DFT results

crystal  space group  method  result
Ag₂InGaO₄ (111)  C2/m  DFT (r2SCAN)  surface energy 0.7 J/m²
ZrIr  Cmcm  DFT (r2SCAN)  bulk modulus 200 GPa